Calculations on a neutral S vacancy (site 6 of 6) in HfSnS3Te in Cm (24-atom cell) with rVV10 yield a density of states within about 0.4 eV of the Fermi level of 0.401 states/eV per atom.
With SCAN+rVV10, we obtain for the point defect Ni(Au) in tetragonal PtAu2Zn in P4/mmm, no. 123 (sublattice concentration 1/16) a density of states within about 0.4 eV of the Fermi level of 0.251 states/eV per atom.